{"formula": "SrPdSiGe2", "sg": "Fmm2", "xc": "HSE12+SOC", "electronic density of states near the Fermi level (within about 0.4 eV) [states/eV per atom]": 0.286}